Calculated properties

B5P3Sb2 in R3m, +3% biaxial strain in the (0001) plane, other dimensions held / SevenNet-0+D3(BJ) (machine-learned potential) / lowest zone-center optical phonon frequency (negative if imaginary) 63.85 cm^-1